Computed values

α-cristobalite SiO2(101) with 4.9 single silanols per nm², band of the Si-O stretch of OH bonded to Hf and Si (mixed with the torsion of OH bonded to Si; 2 modes per cell) at the reacting site before the step Hf-O-H* + SiH(NMe2)3 → Hf-O-SiH(NMe2)2* + HNMe2 (earlier: HfCl4 binds at O-H and loses Cl as HCl, then H2O replaces the grafted group's Cl with OH, releasing HCl (three times)), 1.6 nm² cell / PBEsol (remark: such values missed their lab check in r2SCAN+rVV10) / intensity-weighted average harmonic wavenumber 845 1/cm
(0001)-oriented β-Si3N4 with 6.0 NH2 and 6.0 NH surface species per nm², band of the free N-H stretch of hydrogen-bonded NH2 bonded to Hf and Si (the lower in wavenumber of 2 such; one mode per cell) at the reacting site after the step N-HfCl(NH2)2* + NH3 → N-Hf(NH2)3* + HCl (earlier: HfCl4 binds at N-H and loses Cl as HCl, then NH3 replaces the grafted group's Cl with NH2, releasing HCl (twice)), 1.5 nm² cell / PBEsol (remark: such values missed their lab check in r2SCAN+rVV10; the product may have lower forms) / ω_harm 3397 1/cm
HfO2(-111) (monoclinic, clean surface), band of the Hf-O stretch of O bonded to Hf and Mo (mixed with the Mo-O stretch of O bonded to three Hf and Mo; Hf-O stretch of O bonded to two Hf and Mo; one mode per cell) at the reacting site after the step MoO2Cl2 → MoO2Cl* + Cl*, 1.3 nm² cell / rev-vdW-DF2 (remark: such values missed their lab check in r2SCAN+rVV10; the product may have lower forms) / ω_harm 471 1/cm